Calculated properties

Task: estimate the LDA result for NaBaVF6 [P312] (+0.5% biaxial strain in the (0001) plane).
Answer: maximum local spin moment 1.710 μ_B, strain energy per atom 0.135 meV/atom and average in-plane stress (σ_xx + σ_yy)/2 (tensile > 0) 0.293 GPa

Q: What does LDA give for MnBeSe2 [P-4m2] (spins parallel)?
A: The maximum local spin moment is 4.157 μ_B.

Task: estimate the HISS result for Sr2UCu2S5 [C2/m].
Answer: maximum local spin moment 1.877 μ_B

Q: What does LAK give for Mg4MnCd3S4Te4 [Cm] (+4.5% uniaxial strain along [010])?
A: The maximum local spin moment is 4.434 μ_B.

Q: What does HSEsol give for V2Mo2SeTe7 [P3m1] (on the lattice of W2Mo2SeTe7)?
A: The maximum local spin moment is 1.367 μ_B.

Q: What does PBE+U give for Ni2Cr3O8 [Cmc21]?
A: The maximum local spin moment is 2.250 μ_B.

Q: What does GGA-PBEsol give for Rb2MgMnF6 [P4/mmm] (+0.5% biaxial strain in the (001) plane) (remark: not the ground state)?
A: The maximum local spin moment is 4.118 μ_B, the strain energy per atom is 0.256 meV/atom and the average in-plane stress (σ_xx + σ_yy)/2 (tensile > 0) is 0.645 GPa.

Q: What does AM05 give for Mg2CoAs2O8 [P-1]?
A: The maximum local spin moment is 2.580 μ_B.

Task: estimate the r²SCAN result for Tl3VF7 [Cm].
Answer: maximum local spin moment 0.970 μ_B

Q: What does LAK give for a two-dimensional structure of CrOCl (+1% uniaxial strain in its plane, at right angles to a shortest lattice vector, other dimensions held)?
A: The maximum local spin moment is 2.912 μ_B.

Task: estimate the optPBE-vdW result for CuP2MoSe6 [C2].
Answer: maximum local spin moment 2.164 μ_B

Q: What does vdW-DF-cx give for Sc4CoPt3 [Pmm2] (remark: doubtful: the smearing may have much effect on the result)?
A: The maximum local spin moment is 0.002 μ_B.

Task: estimate the HSE06 result for HgMn3Se3Te [P3m1] (spins ferromagnetic).
Answer: maximum local spin moment 4.558 μ_B

Q: What does HSE06 give for MnTiF6 [P-1] (-2% biaxial strain in the (010) plane)?
A: The maximum local spin moment is 4.415 μ_B.

Q: What does HSE12s give for Nb3Cr3C2N4 [P3m1]?
A: The maximum local spin moment is 2.723 μ_B.

Q: What does r²SCAN give for C14H24N2NiO15P4 [C2/c] (-2% biaxial strain in the (001) plane)?
A: The maximum local spin moment is 1.687 μ_B.

Q: What does LDA give for beta-O [R-3m]?
A: The maximum local spin moment is 0.568 μ_B.

Q: What does LDA give for Mg3MnO4 [Pmmm] (+1.6% biaxial strain in the (010) plane, other dimensions held)?
A: The maximum local spin moment is 4.081 μ_B, the magnetocrystalline anisotropy per atom (positive favours an easy axis over an easy plane) is 0.009 meV/atom, the uniaxial magnetocrystalline anisotropy constant K_u (positive for easy axis) is 0.151 MJ/m³, the orbital moment m_orb of the most strongly magnetic element is 0.003 μ_B, the strain energy per atom is 5.705 meV/atom and the average in-plane stress (σ_xx + σ_yy)/2 (tensile > 0) is 5.867 GPa.

Task: estimate the rev-vdW-DF2 result for CrF5 [C2/m].
Answer: maximum local spin moment 0.956 μ_B

Task: estimate the HSE06 result for Cs3FeO4 [I4/mmm].
Answer: maximum local spin moment 3.191 μ_B

Task: estimate the WC result for Ni2GeO4 [Fd-3m] (at 2.5 GPa).
Answer: maximum local spin moment 1.574 μ_B
In the lab, Ni2GeO4 (cubic, Fd-3m) at ambient pressure shows an ordered moment of 2.2 μB (for Ni, 4.2 K).

Task: estimate the HSE12s result for Ba2FePbO6 [Fm-3m] (at 6 GPa) (remark: not the ground state).
Answer: maximum local spin moment 3.884 μ_B

Q: What does r²SCAN give for Li2MnCl4 [I-4] (spins up-up-down)?
A: The maximum local spin moment is 4.373 μ_B and the energy relative to the ferromagnetically initialized state is -0.296 meV per Mn atom.

Q: What does HSE06 give for Cr4SnS8 [F-43m] (spins parallel)?
A: The maximum local spin moment is 3.026 μ_B.